(1 1 0) NaCl-type MnN surface by DFT (r2SCAN) => WF 3.86 eV
RhGa6 in Ccce, (100) surface by DFT (PBEsol) => WF 4.47 eV
Nb2Ni in I4/mcm, (111) surface, no spin by DFT (r2SCAN) => WF 4.00 eV
Sc12Ti5N18 in P-1, (03-1) surface by DFT (r2SCAN) => WF 2.89 eV
LiLaMg2 in F-43m, (310) surface by DFT (r2SCAN) => WF 2.91 eV
(0 4 1) Ru$_5$Si$_3$ surface in #55 by DFT (r2SCAN) => WF 4.83 eV
(1 0 $\bar{2}$) Ca$_3$Ti$_4$N$_7$ surface in #12 by DFT (r2SCAN) => WF 2.08 eV
Re2BeB2 in P4/mbm, (201) surface by DFT (r2SCAN) => WF 5.25 eV
YTe3 in P21/m, (001) surface by r²SCAN+rVV10 => WF 5.56 eV
(10$\bar{1}$0) Re$_2$Os surface in #194 by r²SCAN+rVV10 => WF 5.16 eV
(1 1 4) Sr$_2$BiF$_2$ surface in #139 by r²SCAN+rVV10 => WF 2.88 eV
(3 1 0) LiHf$_2$S$_4$ surface in #227 by r²SCAN+rVV10 => WF 4.22 eV
(1 0 1) Sc$_4$Te$_4$Se surface in #12 by r²SCAN+rVV10 => WF 3.94 eV
(1 0 0) Li$_5$Ag$_4$Sb$_3$ surface in #119 by DFT (r2SCAN) => WF 3.67 eV
TaTc in Pm-3m, (210) surface by DFT (r2SCAN) => WF 4.06 eV
(01$\bar{1}$3) Sc$_2$Cd$_2$O surface in #164 by r²SCAN+rVV10 => WF 3.56 eV
In3S4 in C2/m, (40-1) surface by DFT (r2SCAN) => WF 4.18 eV
(2 2 1) L12 ZrPt$_3$ surface by r²SCAN+rVV10 => WF 4.61 eV
NaPd4Sn4 in I4/m, (001) surface by DFT (r2SCAN) => WF 4.35 eV
(01$\bar{1}$8) Mg$_2$AlB$_4$O surface in #166 by DFT (r2SCAN) => WF 3.29 eV
(10$\bar{1}$3) CoNi$_2$Si$_6$ surface in #164, treated as non-magnetic by DFT (r2SCAN) => WF 4.95 eV
(02$\bar{2}$1) MoTc surface in #164 by r²SCAN+rVV10 => WF 4.00 eV
VCr2MnAl in R3m, (11-20) surface by DFT (r2SCAN) => WF 4.71 eV
(1 0 1) Hf$_2$Ni surface in #140, treated as non-magnetic by DFT (r2SCAN) => WF 3.69 eV